First-principles data

Compound & Space group & Functional & Remark & Debye temperature (elastic) [K] \\
\hline
As$_{4}$MoTa & P2/m, No. 10 & MACE-MPA-0 (machine-learned potential) & - & 391.7 \\
Ca$_{3}$Pd$_{2}$Sn$_{3}$ & C2/m, No. 12 & PBEsol & - & 244.1 \\
Co$_{8}$Fe$_{3}$Pd$_{2}$ & C2/m, No. 12 & SevenNet-0 (machine-learned potential) & - & 359.2 \\
Cd4Hg2Se5Te & Cm & PET-MAD-S 1.6 (machine-learned potential) & - & 155.3 \\
FeKO$_{4}$RbTl & I$\bar{4}$, No. 82 & N12 & not the ground state & 204.1 \\
Fe2Pd3Pt3 & Fmmm & LDA & not the ground state & 347.2 \\
Rb$_{2}$SbScTe$_{4}$ & P2/m, No. 10 & PBEsol & - & 189.1 \\
CCrMn$_{2}$ & Cmcm, No. 63 & PBEsol & - & 675.3 \\
Fr4K2ICl5 & P-3m1 & PET-MAD-S 1.6 (machine-learned potential) & - & 110.3 \\
TaNi5 & C2/m & PBEsol & - & 428.0 \\
Au$_{4}$Pd$_{3}$ & Immm, No. 71 & PET-MAD-S 1.6 (machine-learned potential) & - & 197.6 \\
ScPb2 & P21/m & r²SCAN & - & 184.0 \\
Cu$_{3}$Pd$_{3}$TiY & Pm, No. 6 & SevenNet-l3i5 (machine-learned potential) & - & 250.7 \\
CoSiZr$_{2}$ & Pmc2$_{1}$, No. 26 & PBEsol & - & 381.8 \\
CdInLiSeTe$_{2}$ & P1, No. 1 & MACE-MPA-0 (machine-learned potential) & - & 170.2 \\
Ag$_{2}$Nb$_{3}$ & Fmmm, No. 69 & PBEsol & - & 334.1 \\
Hf2Zr2Zn2In5 & Pm & PET-OMat-S (machine-learned potential) & - & 276.1 \\
AlGaPSb & P2/m, No. 10 & PET-OMat-S+D3(BJ) (machine-learned potential) & - & 268.3 \\
BeCd2SeTe2 & I-4m2 & PBEsol & - & 206.6 \\
AgBr$_{4}$Cs$_{5}$ & I4/mmm, No. 139 & PBEsol & - & 106.2 \\
SSiSr$_{3}$ & Imma, No. 74 & PBEsol & - & 217.3 \\
Al3InN4 & Pm-3m & r²SCAN & - & 883.6 \\
Ag$_{5}$BiTe$_{6}$ & C2/m, No. 12 & PBEsol & - & 185.0 \\
MgCdTe2 & Cm & PBEsol & - & 168.4 \\
CrIr$_{5}$ & Amm2, No. 38 & r²SCAN & - & 401.2 \\
BaCaCdSb$_{2}$ & Cmc2$_{1}$, No. 36 & PBEsol & - & 215.9 \\
BiGaSr & Pnma, No. 62 & PBEsol & - & 160.4 \\
Au$_{2}$La$_{8}$Pt & C2/m, No. 12 & PBEsol & - & 147.1 \\
VReCoPt & P2/m & r²SCAN & - & 450.8 \\
Co$_{3}$Hg$_{2}$ZnZr$_{3}$ & Amm2, No. 38 & r²SCAN & doubtful & 296.4 \\
C$_{4}$Mo$_{2}$NbTi & C2/m, No. 12 & PBEsol & - & 802.7 \\
Hf$_{2}$Mo$_{3}$Si$_{4}$ & P2$_{1}$/c, No. 14 & PBEsol & - & 454.2 \\